{"formula": "CsAgZrS₃", "sg": "P2₁/m, no. 11", "xc": "r²SCAN+rVV10", "atomic volume [Å3/atom]": 25.6}
{"formula": "Y₃Pt₄Al₇", "sg": "C2/m, no. 12", "xc": "r2SCAN", "atomic volume [Å3/atom]": 18.2}
{"formula": "PdCu₂Au", "sg": "P4/mmm, no. 123", "xc": "r2SCAN", "atomic volume [Å3/atom]": 13.8}
{"formula": "Sc2W4Zn3C3", "sg": "C2/c", "xc": "r2SCAN", "atomic volume [Å3/atom]": 13.8}